Computed values

Q: What does HSE06 on r²SCAN geometries give for an O atom (bonded to 1 Ga and 2 Zn; 2.82 Å from the defect) at an O vacancy holding two H (charge 0; as two H on metals; the missing O was bonded to 1 In, 1 Ga and 1 Zn; nearest metals Zn at 2.1 Å, In at 2.1 Å, Zn at 2.7 Å, Ga at 3.0 Å and Ga at 3.1 Å) in InGaZnO$_4$ (amorphous, quench rate = 3 K/ps) (remark: such values missed their lab check; a learned potential made the glass)?
A: The ¹⁷O quadrupole coupling constant (C_Q) is 5.02 MHz.